Computed values

Formula  Space group  Case  Functional  Remark  Result
NiAu8  I4/mmm  -2% uniaxial strain along [100]  r2SCAN  -  DOS near EF (about ±0.2 eV) 0.350 states/eV per atom; strain energy per atom 1.367 meV/atom; applied uniaxial stress (σ > 0 for tension) -1.261 GPa
Mg2AgAlS4  Aem2, no. 39  -  SCAN0  doubtful: it includes the strain energy of another functional's geometry  ΔE vs. I-42m order 30.82 meV/atom
AgSnSb  P3m1  +1% biaxial strain in the (0001) plane, other dimensions held  HSE06  -  DOS near EF (about ±0.2 eV) 0.367 states/eV per atom; average Fermi velocity 8.941 10⁵ m/s
Y2In4O9  Cm, no. 8  +2% (001) biaxial strain, out-of-plane dimension fixed  HSE06  -  computed minimum direct band gap 2.883 eV
MnPd  P4/mmm, no. 123  (001) biaxial strain, ε = +3%  LDA  not the ground state  total magnetic moment per atom 2.12 μ_B/atom
C2H14F4O5SZr  P-1, no. 2  -  DD-RSH-CAM  -  computed energy band gap 9.09 eV
calcium metaborate  I4/m, no. 87  -  PBEsol  without LO-TO splitting  highest Γ-point phonon frequency 1238 cm^-1
Sc4PdCu2Ga  R-3m, no. 166  (11-20) biaxial strain, ε = -0.5%  PBEsol  -  DOS near EF (about ±0.2 eV) 0.744 states/eV per atom; strain energy per atom 0.546 meV/atom; direction-averaged in-plane stress σip (positive for tension) -0.911 GPa